rev-vdW-DF2 gives the band of the antisymmetric Si-O stretch of O bonded to C and Si (mixed with the O-C stretch of CH3 bonded to O; 2 modes per cell) at the reacting site after the step O-H* + Si(nPr)(OMe)3 → O-Si(OMe)3* + C3H8 on OH-terminated α-cristobalite SiO$_{2}$(101) with 4.9 single Si-OH groups per nm² (in-plane cell area of 1.6 nm²) (remark: the product may have lower forms) a ⟨d⟩ of the stretching bonds of 1.637 angstrom.